Calculated properties

Crystal & Space group & System & Functional & Remark & Result \\
\hline
inverse spinel zinc orthostannate & P4$_{1}$22 & potassium incorporated on the zinc sublattice, on the 4c site with 4 O neighbours at a mean 1.99 Å & r2SCAN with HSE06 band edges + a polaron self-interaction correction & such peaks were too low in GaN; this method missed its lab check on levels & luminescence band maximum for radiative capture of an electron by the defect with charge 0 1.50 eV \\
adsorbed NH + adsorbed O → adsorbed OH + adsorbed N over Pt(111) & - & - & rev-vdW-DF2 & - & length of the breaking N-H bond in the transition state 1.23 angstrom; H-O separation at the saddle point for the nascent bond 1.35 angstrom; imaginary frequency of the transition state (magnitude, rigid slab) 1450 cm-1; net adsorbate charge at the transition state from Bader analysis -1.04 e; change in forward activation energy on including zero-point energy -0.14 eV \\
amorphous InGaZnO_x (In/Ga/Zn molar ratio 2/1/2) & - & O atom (neighbours Ga at 1.88 Å (which has 4 O), In at 2.06 Å (5 O), In at 2.30 Å (6 O); 2.24 Å from the defect) at an O vacancy (charge +2; the missing O was bonded to 2 In and 1 Ga; nearest metals Ga at 2.0 Å, In at 2.2 Å, In at 2.5 Å, Ga at 3.3 Å and Zn at 3.6 Å) & r2SCAN with a full core hole & such values missed their lab check; a learned potential made the glass; includes a lasting rearrangement of the glass & shift in the O K-edge absorption threshold with respect to the same atom without the defect -0.55 eV; centre-of-gravity shift of the O K-edge absorption spectrum with respect to the same atom in the defect-free cell 0.17 eV \\
ordered Hf0.5Zr0.5O2 & P-1, #2 & Sc_Hf, an ordered alloy, with the pure elements as reservoirs & rev-vdW-DF2 with HSE06 band edges & not checked against measurements & defect formation energy with EF halfway between the VBM and CBM 0.79 eV; thermodynamically stable charge state at EF = E_VBM + Eg/2 -1 e \\